First-principles data

At the HISS level, AgCoCu4 (P4mm) shows an electronic DOS in a window of about ±0.2 eV centered on the Fermi energy of 0.290 states/eV per atom and a degree of spin polarisation around EF of -28.46 %.